When Ag3Cu3P2S8 (P1) is calculated with r2SCAN, the root-mean-square displacement of Ag along one axis at 298 K is 0.167 angstrom, the root-mean-square displacement of Cu along one axis at 298 K is 0.134 angstrom, the root-mean-square displacement of P along one axis at 298 K is 0.090 angstrom and the root-mean-square displacement of S along one axis at 298 K is 0.110 angstrom.
We ran r2SCAN on CaAu2O4 (I41/a) and found that its root-mean-square displacement of Ca along one axis at 298 K is 0.085 angstrom, its root-mean-square displacement of Au along one axis at 298 K is 0.063 angstrom and its root-mean-square displacement of O along one axis at 298 K is 0.081 angstrom.
We ran r2SCAN+rVV10 on C12H4F6 (C2/c) and found that its root-mean-square displacement of C along one axis at 298 K is 0.148 angstrom, its root-mean-square displacement of H along one axis at 298 K is 0.215 angstrom and its root-mean-square displacement of F along one axis at 298 K is 0.180 angstrom.
When Y2FeRuO7 (Imma) is calculated with r2SCAN+U, the root-mean-square displacement of Y along one axis at 298 K is 0.079 angstrom, the root-mean-square displacement of Fe along one axis at 298 K is 0.064 angstrom, the root-mean-square displacement of Ru along one axis at 298 K is 0.054 angstrom and the root-mean-square displacement of O along one axis at 298 K is 0.075 angstrom.
We ran r2SCAN on C15 HfZn2 (Fd-3m) and found that its root-mean-square displacement of Hf along one axis at 298 K is 0.068 angstrom and its root-mean-square displacement of Zn along one axis at 298 K is 0.080 angstrom.
When Sr6Cr9O2S22 (R-3) is calculated with r2SCAN, the root-mean-square displacement of Sr along one axis at 298 K is 0.136 angstrom, the root-mean-square displacement of Cr along one axis at 298 K is 0.102 angstrom, the root-mean-square displacement of O along one axis at 298 K is 0.121 angstrom and the root-mean-square displacement of S along one axis at 298 K is 0.113 angstrom.
When Ga3AlO6 (P-1) is calculated with r2SCAN, the root-mean-square displacement of Ga along one axis at 298 K is 0.062 angstrom, the root-mean-square displacement of Al along one axis at 298 K is 0.062 angstrom and the root-mean-square displacement of O along one axis at 298 K is 0.070 angstrom.
When Mg2Sn3O8 (C2/m) is calculated with r2SCAN, the root-mean-square displacement of Mg along one axis at 298 K is 0.081 angstrom, the root-mean-square displacement of Sn along one axis at 298 K is 0.065 angstrom and the root-mean-square displacement of O along one axis at 298 K is 0.077 angstrom.
When NiIn2SnO6 (R3) is calculated with r2SCAN+U, the root-mean-square displacement of Ni along one axis at 298 K is 0.067 angstrom, the root-mean-square displacement of In along one axis at 298 K is 0.064 angstrom, the root-mean-square displacement of Sn along one axis at 298 K is 0.058 angstrom and the root-mean-square displacement of O along one axis at 298 K is 0.073 angstrom.
We ran r2SCAN+U on CoMnO3 (R-3) and found that its root-mean-square displacement of Co along one axis at 298 K is 0.066 angstrom, its root-mean-square displacement of Mn along one axis at 298 K is 0.054 angstrom and its root-mean-square displacement of O along one axis at 298 K is 0.068 angstrom.
We ran r2SCAN on YAsS (Pnma) and found that its root-mean-square displacement of Y along one axis at 298 K is 0.075 angstrom, its root-mean-square displacement of As along one axis at 298 K is 0.079 angstrom and its root-mean-square displacement of S along one axis at 298 K is 0.076 angstrom.
We ran r2SCAN on LaAl4 (I4/mmm) and found that its root-mean-square displacement of La along one axis at 298 K is 0.094 angstrom and its root-mean-square displacement of Al along one axis at 298 K is 0.103 angstrom.
We ran r2SCAN on U2OsAl3 (P63/mmc) and found that its root-mean-square displacement of U along one axis at 298 K is 0.073 angstrom, its root-mean-square displacement of Os along one axis at 298 K is 0.068 angstrom and its root-mean-square displacement of Al along one axis at 298 K is 0.075 angstrom.
We ran r2SCAN on K2Ti(IO3)6 (R-3) and found that its root-mean-square displacement of K along one axis at 298 K is 0.144 angstrom, its root-mean-square displacement of Ti along one axis at 298 K is 0.102 angstrom, its root-mean-square displacement of I along one axis at 298 K is 0.098 angstrom and its root-mean-square displacement of O along one axis at 298 K is 0.127 angstrom.
We ran r2SCAN+U on Ba2CaFeO6 (Fm-3m) and found that its root-mean-square displacement of Ba along one axis at 298 K is 0.087 angstrom, its root-mean-square displacement of Ca along one axis at 298 K is 0.069 angstrom, its root-mean-square displacement of Fe along one axis at 298 K is 0.062 angstrom and its root-mean-square displacement of O along one axis at 298 K is 0.093 angstrom.
We ran r2SCAN on YAlGeO5 (Pbam) and found that its root-mean-square displacement of Y along one axis at 298 K is 0.058 angstrom, its root-mean-square displacement of Al along one axis at 298 K is 0.057 angstrom, its root-mean-square displacement of Ge along one axis at 298 K is 0.052 angstrom and its root-mean-square displacement of O along one axis at 298 K is 0.068 angstrom.
When LaY3O6 (Ia-3) is calculated with r2SCAN, the root-mean-square displacement of La along one axis at 298 K is 0.073 angstrom, the root-mean-square displacement of Y along one axis at 298 K is 0.065 angstrom and the root-mean-square displacement of O along one axis at 298 K is 0.080 angstrom.
We ran r2SCAN on MnP-type MoAs (Pnma) and found that its root-mean-square displacement of Mo along one axis at 298 K is 0.063 angstrom and its root-mean-square displacement of As along one axis at 298 K is 0.065 angstrom.
We ran r2SCAN+U on CoFeGe2O6 (C2/c) and found that its root-mean-square displacement of Co along one axis at 298 K is 0.077 angstrom, its root-mean-square displacement of Fe along one axis at 298 K is 0.074 angstrom, its root-mean-square displacement of Ge along one axis at 298 K is 0.065 angstrom and its root-mean-square displacement of O along one axis at 298 K is 0.081 angstrom.
When Y6CrSi2S14 (P1) is calculated with r2SCAN, the root-mean-square displacement of Y along one axis at 298 K is 0.089 angstrom, the root-mean-square displacement of Cr along one axis at 298 K is 0.096 angstrom, the root-mean-square displacement of Si along one axis at 298 K is 0.080 angstrom and the root-mean-square displacement of S along one axis at 298 K is 0.088 angstrom.
When CuAlSnSe4 (I-4) is calculated with r2SCAN+rVV10, the root-mean-square displacement of Cu along one axis at 298 K is 0.133 angstrom, the root-mean-square displacement of Al along one axis at 298 K is 0.103 angstrom, the root-mean-square displacement of Sn along one axis at 298 K is 0.103 angstrom and the root-mean-square displacement of Se along one axis at 298 K is 0.106 angstrom.
When CsV(SO4)2 (P-3) is calculated with r2SCAN+U, the root-mean-square displacement of Cs along one axis at 298 K is 0.150 angstrom, the root-mean-square displacement of V along one axis at 298 K is 0.093 angstrom, the root-mean-square displacement of S along one axis at 298 K is 0.095 angstrom and the root-mean-square displacement of O along one axis at 298 K is 0.122 angstrom.
When K3Ca2UO6 (C2/m) is calculated with r2SCAN+U, the root-mean-square displacement of K along one axis at 298 K is 0.111 angstrom, the root-mean-square displacement of Ca along one axis at 298 K is 0.079 angstrom, the root-mean-square displacement of U along one axis at 298 K is 0.063 angstrom and the root-mean-square displacement of O along one axis at 298 K is 0.087 angstrom.
When In3GaP4 (P-43m) is calculated with r2SCAN, the root-mean-square displacement of In along one axis at 298 K is 0.096 angstrom, the root-mean-square displacement of Ga along one axis at 298 K is 0.092 angstrom and the root-mean-square displacement of P along one axis at 298 K is 0.089 angstrom.
We ran r2SCAN on Mg2Al3TiS8 (R-3m) and found that its root-mean-square displacement of Mg along one axis at 298 K is 0.096 angstrom, its root-mean-square displacement of Al along one axis at 298 K is 0.095 angstrom, its root-mean-square displacement of Ti along one axis at 298 K is 0.092 angstrom and its root-mean-square displacement of S along one axis at 298 K is 0.090 angstrom.
When TlHgCl3 (Pnma) is calculated with r2SCAN+rVV10, the root-mean-square displacement of Tl along one axis at 298 K is 0.178 angstrom, the root-mean-square displacement of Hg along one axis at 298 K is 0.163 angstrom and the root-mean-square displacement of Cl along one axis at 298 K is 0.162 angstrom.
When Ba4Mn3O10 (Cmce) is calculated with r2SCAN+U, the root-mean-square displacement of Ba along one axis at 298 K is 0.083 angstrom, the root-mean-square displacement of Mn along one axis at 298 K is 0.062 angstrom and the root-mean-square displacement of O along one axis at 298 K is 0.087 angstrom.
We ran r2SCAN+U on ZnFeP2O7 (P-1) and found that its root-mean-square displacement of Zn along one axis at 298 K is 0.088 angstrom, its root-mean-square displacement of Fe along one axis at 298 K is 0.087 angstrom, its root-mean-square displacement of P along one axis at 298 K is 0.069 angstrom and its root-mean-square displacement of O along one axis at 298 K is 0.096 angstrom.
We ran r2SCAN+U on CoSnO3 (R3c) and found that its root-mean-square displacement of Co along one axis at 298 K is 0.069 angstrom, its root-mean-square displacement of Sn along one axis at 298 K is 0.055 angstrom and its root-mean-square displacement of O along one axis at 298 K is 0.073 angstrom.
When LaPd2As2 (I4/mmm) is calculated with r2SCAN, the root-mean-square displacement of La along one axis at 298 K is 0.089 angstrom, the root-mean-square displacement of Pd along one axis at 298 K is 0.137 angstrom and the root-mean-square displacement of As along one axis at 298 K is 0.107 angstrom.
When Pb2Ti4O9F2 (C2/m) is calculated with r2SCAN, the root-mean-square displacement of Pb along one axis at 298 K is 0.108 angstrom, the root-mean-square displacement of Ti along one axis at 298 K is 0.069 angstrom, the root-mean-square displacement of O along one axis at 298 K is 0.088 angstrom and the root-mean-square displacement of F along one axis at 298 K is 0.101 angstrom.
When VTe (P4/nmm) is calculated with r2SCAN+rVV10, the root-mean-square displacement of V along one axis at 298 K is 0.100 angstrom and the root-mean-square displacement of Te along one axis at 298 K is 0.106 angstrom.